Simulation summary

| Compound | Symmetry | Case | Functional | Remark | Result |
|---|---|---|---|---|---|
| Si0.5Ge0.5(100)(2×1) with two H per dimer (one on each atom) | - | etch step (*Si)SiH3 + *Ge-H → *Si-*Ge + SiH4(g) (SiH4 leaving, with a neighbour's H; once the site has reacted with 2 H2), Si site with initial bond lengths Si–H 1.48, 1.49, 1.49 Å and Si–Si 2.35 Å, 2.35 Å bond cleaved, 1.22 nm² cell | RPBE//r²SCAN+rVV10 | r2SCAN+rVV10 missed its lab check on desorption; a better way to the gas may need less; may include the relief of strain in an etched pit; one random arrangement of the alloy | energy required to desorb the volatile reaction product -0.48 eV |
| [Ni(C10H12N2O8)(OH)]³⁻ in aqueous solution | - | octahedral, triplet, ligand bound by 2 amine N and 3 carboxyl O; ligand, in any protonation state: ethylenediaminetetraacetate | B3LYP-D4/C-PCM with no outer waters | - | shortest Ni–O(carboxyl) bond length 2.079 Å; maximum Ni–O(carboxyl) bond distance 2.144 Å; shortest Ni–N(amine) bond length 2.140 Å; longest bond from Ni to a ligand amine N 2.213 Å; nickel–hydroxide bond length 2.016 Å |
| amorphous HfO2 with 6.7 OH per nm², then modified (added HCl: 0.8 per nm²) | - | recoil ejection of HfCl from the surface, 1.19 nm² cell, 0 K, initial velocity along the outward normal given to the whole HfCl unit, which is anchored by 6 Hf-O bonds and whose Hf sits 3.26 Å below the top atom | r²SCAN | a learned potential made the glass | mean Hf–O anchoring bond length, pre-kick 2.19 Å; Hf-Cl interatomic distance within the group, before the kick 2.61 Å; net charge of the group from Bader analysis before the impulse 1.87 e; Bader partial charge on the recoil hafnium atom before it is kicked 2.62 e; average Bader charge on the bonded O neighbours prior to recoil -1.30 e |
| β-Si3N4(0001) with 6.0 NH2/nm² and 6.0 NH/nm² | - | band of the wag of NH2 bonded to Hf and Si (the lower in wavenumber of 2 such; one mode per cell) at the reacting site after the step N-H* + N-Hf(NH2)3* → (N)2Hf(NH2)2* + NH3 (earlier: HfCl4 binds at N-H and loses Cl as HCl, then NH3 replaces the grafted group's Cl with NH2, releasing HCl (three times)), supercell cross-section 1.5 nm² | GGA-PBEsol | not checked against measurements; the product may have lower forms; less sure, as it couples to atoms that were held; rough, from few k-points | integrated IR absorption intensity per cell, summed over both in-plane polarisations 78 km/mol |
| clean AlN(000-1) surface with aluminum adatoms in a (2×2) arrangement | - | reaction GaCl3(g) → GaCl2* + Cl* (dissociative adsorption; GaCl2 goes to the N rest atom and Cl to the Al adatom) at an adatom and the nearest rest atom (bare Al and bare N), periodic surface cell, 1.00 nm² | HSE06-D3(BJ)//r²SCAN+rVV10 | r2SCAN+rVV10 missed its lab check on barriers; its electronic state is in doubt; other bonds change too | barrier for the reverse reaction 0.42 eV |
| Ga-Zn-O in the amorphous phase (Ga:Zn at. ratio 5:1) | - | O atom (bonded to 3 Ga; 3.78 Å from the defect) at an O vacancy (charge +2; the missing O was bonded to 2 Ga and 1 Zn; nearest metals Ga at 2.0 Å, Ga at 2.1 Å, Zn at 2.5 Å, Ga at 3.6 Å and Zn at 3.7 Å) | LAK on r²SCAN geometries | such values missed their lab check; a learned potential made the glass | nuclear quadrupole coupling constant C_Q of ¹⁷O 5.60 MHz |
| BiSbTe3 | #10 | Sr substituting for Sb, ordered phase of the alloy | r²SCAN+rVV10 with HSE06 band edges + a hydrogenic model with r²SCAN's band mass | an unsure finite-size correction; spin-orbit coupling matters here, and is left out; this method missed its lab check | (0/-) charge transition level above the VBM 0.00 eV; (0/-) charge transition level below the CBM 0.60 eV |
| ditantalum carbide | #164 | diffusion of interstitial N, [001] direction, where diffusivity is lowest | r²SCAN + harmonic transition-state theory | not checked against measurements; one saddle of the network is mostly a move of host atoms, with an assumed prefactor | log10 of the diffusion coefficient in m²/s at 100 °C -58.8; log10 of the diffusion coefficient in m²/s at 400 °C -35.0; log10 of the diffusion coefficient in m²/s at 800 °C -24.0; apparent activation energy of the diffusion coefficient at 400 °C 3.96 eV; log10 of the diffusion pre-exponential factor D0 (m²/s) at 400 °C -5.4 |
| pristine (010) facet of β-phase Ga2O3 | - | C atom (in C2H6Al; bonded to 3 H and Al) of reacted AlMe3 (split into C2H6Al (on Ga and O) and CH3 (on Ga)), at a coverage of 0.73/nm² | HSE06 ΔSCF on r²SCAN+rVV10 geometries | not checked against measurements; the surface is metastable, as it has a lower form; other products may be lower | C 1s binding energy shift relative to C bonded to 3 H and Al in gas-phase trimethylaluminum 0.03 eV |
| free-standing ZrO2 slab (parent phase: polar orthorhombic Pca21, orientation: (101), cation layers: 4) | - | c as polar axis, F⁻ bound to the positive polar surface and F on O sites of the negative one, areal density 1 per 37 Å² each | HSE06 on r²SCAN+rVV10 geometries | not checked against measurements; the bare film is only metastable | ΔE per added surface charge pair vs. the bare slab (HF consumed, H2O released, ΔE < 0 is favorable) -3.359 eV; change in ionization potential relative to the bare film (from the bulk VBM, averaged over both surfaces) 1.23 eV |
| reaction Mo(PF3)6* → Mo(PF3)5* + PF3* on Si-terminated tetragonal MoSi2(112) precovered with 1.8 PF3 per nm² | - | cell cross-section 1.65 nm^2 | r²SCAN+rVV10//rev-vdW-DF2 | the same calculation in rev-vdW-DF2 missed its lab check on clean surfaces' barriers; counts from the reactant's rearranged layer | Ea,app (from the gas-phase reactant) 0.49 eV; TS energy shift, covered minus clean surface, gas-referenced -0.34 eV |
| TiAlN2 | #141 | diffusion of interstitial Re, ordered phase of the alloy | r²SCAN | - | rhenium Bader net charge in the minimum-energy state -0.43 e; μ(Re) in the lowest-energy state 0 μ_B; relaxation volume Ω_rel of the lowest-energy state 28.5 Å³; shortest Re-N distance in the lowest-energy state 1.91 Å; shortest Re-Al distance in the lowest-energy state 2.17 Å; shortest Re-Ti distance in the lowest-energy state 2.34 Å |
| lattice diffusion of Hf in fcc Ir | - | - | GGA-PBEsol | the same calculation in r2SCAN missed its lab check | Em(Hf_Ir–V_Ir) 2.78 eV |
| hexagonal gallium mononitride | - | S–F defect pair (S_N–F_i), charge 0, Cs symmetry, local vibrational mode: the 6th highest of 7, in a phonon gap | r²SCAN | its lab check passed, but had no case like this | vibrational frequency in the harmonic approximation 378 cm-1; harmonic vibrational wavenumber after ³²S → ³⁴S substitution of one S atom 2.35 Å from the F of the defect 375 cm-1 |
| m-Hf0.5Zr0.5O2 (001) slab in vacuum (P21/c, 6 cation layers) | - | Hf/Zr planar ordering, 2×1 surface supercell, bare, 2 Y_Hf and 1 V_O per 53 Å² cell, dopants in the outermost cation layer at the face that was at the lower vacuum level before doping | r²SCAN+rVV10 | not checked against measurements | energy of solution of cubic bixbyite Y2O3 with formation of monoclinic HfO2 -0.226 eV per Y; change in vacuum level difference upon doping (initially higher-E_vac face minus initially lower-E_vac face) 0.70 eV |
| Pt(CH3)3Cp adsorbed on Pt(111) | - | - | detailed balance with unit sticking on optB88-vdW//rev-vdW-DF2 | the same calculation in rev-vdW-DF2 missed its lab check on binding energies | log10 of the thermal desorption rate constant k_des in s⁻¹ at 200 °C 4.8; log10 of the thermal desorption rate constant k_des in s⁻¹ at 300 °C 7.1; log10 of the thermal desorption rate constant k_des in s⁻¹ at 400 °C 8.7 |